Simulation summary

r²SCAN run on CrB-type strontium monogermanide (space group Cmcm, #63), (001) facet, SrGe-terminated, with SrGe beneath finished: directionally averaged tensile surface stress = 1.4 N/m